RPBE gives the (100) surface plane of Cu2Ge3O8 (#12) (remark: on (100), nearest to Cu and O) a RPBE activation energy for H2 dissociation from the gas phase of 0.76 eV and a transition-state energy ETS for dissociative adsorption of H2 with the RPBE functional of 0.76 eV.

r2SCAN meta-GGA gives Sr4GeN4 (#15) an enthalpy of formation of -0.76 eV atom⁻¹.

r2SCAN meta-GGA gives Hf5Rh3 (P4/mmm) a magnetic moment of 0.00 μB/atom.

r2SCAN meta-GGA gives intermetallic Fe8Ga (#139) an enthalpy of formation of -0.04 eV atom⁻¹.